Calculated properties

[DFT-PBEsol] Mn₃Ga [Fm3̄m]: total magnetic moment per atom = 0.01 μB/atom; vs observed: Mn3Ga (cubic D0_3, Fm-3m): saturation moment per atom 0.133 μB (film, 300 K, on V-buffered MgO, possible atomic disorder)
[DFT-PBEsol] Li₂NiO₂ [P3̄m1]: total magnetic moment per atom = 0.40 μB/atom
[DFT (LDA)] Ti2AlCu [P4/mmm], on the lattice of Ti2AlAg: total magnetic moment per atom = 0.00 μB/atom
[DFT-r2SCAN] TiAgCu [I4mm], on the lattice of ZrAgCu: total magnetic moment per atom = 0.23 μB/atom
[rSCAN] Ti₂CoRuPt₂Al₂ [C222]: total magnetic moment per atom = 0.22 μB/atom
[MN15-L] α-oxygen, at 4.5 GPa: total magnetic moment per atom = 1.00 μB/atom
[DFT-PBEsol] RbFeO₆Cl [P312]: total magnetic moment per atom = 0.22 μB/atom
[PBEsol+SOC] Mn2RuAl3 [P4/mmm]: total magnetic moment per atom = 0.82 μB/atom